Simulation summary

* CF3CO* dissociation to CF2CO* + F* at the (0001) surface of ruthenium: harmonic transition-state theory on rev-vdW-DF2 (remark: this method missed its lab check on barriers) log10 of the forward rate constant in s⁻¹ (200 °C) 5.2, log10 of the forward rate constant in s⁻¹ (300 °C) 6.5, log10 of the forward rate constant in s⁻¹ (400 °C) 7.5, log10 of the backward rate constant in s⁻¹ (300 °C, per site at unit coverages) 2.1